1. chalcopyrite CuGaSe₂: r2SCAN+rVV10 crystallographic density D_x 5.61 g/cc, E_compound − E_competing phases -40 meV atom⁻¹, cohesive energy (E_coh) 3.69 eV/atom; vs measured: density = 5.56 g/cm³ (chalcopyrite), cohesive energy = 3.456 eV per atom (mass spectrometry)
2. monoclinic In₃SbS₆ (P2₁/m, No. 11): r2SCAN+rVV10 crystallographic density D_x 4.76 g/cc, E_compound − E_competing phases 32 meV atom⁻¹, cohesive energy (E_coh) 3.55 eV/atom
3. PtCr2O8 (P-3): r2SCAN+rVV10 crystallographic density D_x 4.86 g/cc, E_compound − E_competing phases 45 meV atom⁻¹, cohesive energy (E_coh) 4.69 eV/atom
4. AlGePo (P-3m1): r2SCAN+rVV10 crystallographic density D_x 5.47 g/cc, E_compound − E_competing phases 15 meV atom⁻¹, cohesive energy (E_coh) 3.57 eV/atom
5. orthorhombic HgSnBi₂ intermetallic (Pmmn, No. 59): r2SCAN+rVV10 crystallographic density D_x 10.49 g/cc, E_compound − E_competing phases 94 meV atom⁻¹, cohesive energy (E_coh) 2.20 eV/atom, density of states at the Fermi level 0.46 per eV per atom
6. tetragonal Cu₄TiS₄ (copper titanium sulfide) (I4̄2m, No. 121): r2SCAN meta-GGA crystallographic density D_x 4.62 g/cc, E_compound − E_competing phases -51 meV atom⁻¹, cohesive energy (E_coh) 4.29 eV/atom
7. normal spinel Mg2SnO4 (Fd-3m): r2SCAN+U crystallographic density D_x 4.88 g/cc, E_compound − E_competing phases 37 meV atom⁻¹; vs measured: density = 4.864 g/cm³ (spinel, X-ray density)
8. orthorhombic Ti₃GeO₈ (C222, No. 21): r2SCAN+rVV10 crystallographic density D_x 4.29 g/cc, E_compound − E_competing phases 39 meV atom⁻¹, cohesive energy (E_coh) 6.44 eV/atom
9. orthorhombic FeBeB (iron beryllium boride) (Cmcm, No. 63): r2SCAN meta-GGA crystallographic density D_x 5.24 g/cc, E_compound − E_competing phases 47 meV atom⁻¹, cohesive energy (E_coh) 5.10 eV/atom, density of states at the Fermi level 0.26 per eV per atom
10. Bi14MoO24 (P1): r2SCAN meta-GGA crystallographic density D_x 8.50 g/cc, E_compound − E_competing phases -1 meV atom⁻¹, cohesive energy (E_coh) 4.11 eV/atom
11. orthorhombic Cu₃In intermetallic (Pmmn, No. 59): r2SCAN meta-GGA crystallographic density D_x 9.16 g/cc, E_compound − E_competing phases 24 meV atom⁻¹, cohesive energy (E_coh) 3.53 eV/atom, density of states at the Fermi level 0.30 per eV per atom
12. orthorhombic Mn₆Rh₅Ga intermetallic (Cmmm, No. 65): r2SCAN meta-GGA crystallographic density D_x 9.18 g/cc, E_compound − E_competing phases 4 meV atom⁻¹, cohesive energy (E_coh) 4.61 eV/atom, density of states at the Fermi level 0.47 per eV per atom